DFT results

[DFT-HSE06] W2VNb3 in P3m1, No. 156: volume = 16 Å³ per atom